DFT results

Compound; Symmetry; System; measured; Functional; Remark; Result
CaGeO3 perovskite; Pnma; (001) surface, 5.3 Å film; -; vdW-DF; -; ionization energy 5.0 eV
Ag3Cu; R-3m; -; -; PBEsol; -; "N(E) within ~0.2 eV of E_F 0.271 states/eV per atom; average v_F 12.75 10⁵ m/s; Voigt–Reuss–Hill shear modulus 37.46 GPa; Young's modulus E in the Hill approximation 102.3 GPa; elastic tensor component C11 188.3 GPa; elastic tensor component C12 100.9 GPa"
TiPt₄Se₅Te₅; #156; neutral vacancy on the tellurium sublattice (site 3 of 5), 45 atoms per supercell; -; r²SCAN; doubtful; total spin magnetic moment of the cell 0.382 μB
Ti; P6/mmm; (10-11) surface, 20.5 Å film; Ti (P63/mmc): mean surface energy = 1.7 J/m²; SevenNet-l3i5 (machine-learned potential); doubtful; specific surface energy 0.9 J/m²
Cd₂HgSSe₂; #36; -; -; rev-vdW-DF2; doubtful: it includes the strain energy of another functional's geometry; E_form -0.4 eV atom⁻¹
Li₂NiO₂; #164; -; -; N12; -; magnetization M 0.4 μB per atom
CaBi2RuO6; R3; -; -; r²SCAN; -; "N(E) within ~0.4 eV of E_F 0.292 states/eV per atom; spin polarization P close to the Fermi level -98.74 %; maximum local spin moment 1.230 μB"
Zr₂Ti₄VN₇; #44; nitrogen-site carbon (site 2 of 7), C doping level: 7.14%; -; PBEsol; -; N(E) within ~0.4 eV of E_F 0.446 states/eV per atom
CaMgGa2Al; I-4m2; (100) surface, 6.4 Å film; -; PET-OMat-S (machine-learned potential); -; specific surface energy 0.8 J/m²
MnRuSe2; P-4m2; sheet, 2 layers; -; HSE06+D3(BJ); doubtful: this k-mesh is coarse for a metal; work function φ 4.7 eV
Pt₄SSe₆Te; #8; neutral vacancy on the platinum sublattice (site 3 of 4), 24 atoms per supercell; -; TM; -; N(E) within ~0.4 eV of E_F 0.472 states/eV per atom
Nb₃SBr₇; #156; 2D sheet, number of layers: 2; -; HSE06+D3(BJ); doubtful; E_vac − E_CBM 5.8 eV
cobalt arsenic sulfide (010) surface; #31; 4.5 Å thick; -; PBEsol; -; specific surface energy 2.0 J/m²
HfNb₂MoC₄ (010) surface; #12; 4.7 Å thick; -; optB88-vdW; -; calculated band-gap energy 0.0 eV
Sr₂CuZn₂Sb₃; #194; neutral native zinc interstitial, 48 atoms per supercell; -; r2SCANh; -; calculated energy gap between occupied and unoccupied states 0.025 eV
Pt₅Ni₃; #123; -; -; vdW-DF-C09; -; "N(E) within ~0.4 eV of E_F 1.493 states/eV per atom; spin polarization P close to the Fermi level -30.63 %; maximum local spin moment 0.757 μB"
Sn₄Si₃Ge₅; #8; tin-site gallium (site 2 of 4), Ga doping level: 25%; -; AM05; -; N(E) within ~0.4 eV of E_F 0.197 states/eV per atom
A15 V₃Sb; -; -; -; rev-vdW-DF2; -; N(E) within ~0.4 eV of E_F 0.890 states/eV per atom
WMoIrAg (100) surface; #51; 8.9 Å thick; -; PBEsol; -; work function φ 5.1 eV
Ca₃Cu₂O₄Br₂; #139; -; -; LDA; doubtful: it includes the strain energy of another functional's geometry; E_form -2.2 eV atom⁻¹
Ta2O5; Cmcm; neutral Ta vacancy, 42-atom cell; -; BLYP; doubtful: the moment doesn't fit the electron count, so bands are partly filled on this k-mesh; "total spin magnetic moment of the cell 1.996 μB; maximum local spin moment 0.520 μB"
HfTiSSe3; P3m1; As substituting for Se (site 6 of 6), 1 in 18; -; LDA; -; N(E) within ~0.4 eV of E_F 0.386 states/eV per atom
Ag5In; P-62m; Pb substituting for In, 1 in 6; -; BLYP; doubtful: it includes the strain energy of another functional's geometry; substitution energy 0.5 eV
TlMnCl3; Pnma; (010) surface, 5.6 Å film; -; HSE06; -; "mean nearest-neighbour distance 2.496 Å; film thickness (nucleus to nucleus) 6.330 Å; minimum interatomic distance 2.295 Å"
CoCuSn₆ (101̄0) surface; #148; 7.0 Å thick; -; HSE06; -; calculated band-gap energy 0.0 eV
potassium dichloroiodate(I); #194; (112̄0) slab, 5.0 Å thick; -; r²SCAN; -; ionization energy 6.4 eV
SrIn₂SnO₆; #148; -; -; PBEsol; doubtful; reciprocal of the direction-averaged inverse hole effective mass 2.248 m_0
ZrAu₂Al (101̄0) surface; #194; 7.6 Å thick; -; EAM (force field); -; specific surface energy 1.2 J/m²
TiPd₄Au₃; #139; neutral hydrogen interstitial defect, 32-atom supercell, referenced to the pure elements; -; PBEsol; -; defect formation enthalpy ΔH_f 0.2 eV
MgScCu₂ (101̄0) surface; #194; 11.4 Å thick; -; HSE06; -; calculated band-gap energy 0.0 eV
Ag2CuAl4; R3m; Sn substituting for Al (next to 3 Ag, 6 Al and 3 Cu), 1 in 16; -; r²SCAN; -; N(E) within ~0.4 eV of E_F 0.315 states/eV per atom
SrMgIn₃; #119; -; -; HSE06; -; N(E) within ~0.4 eV of E_F 0.223 states/eV per atom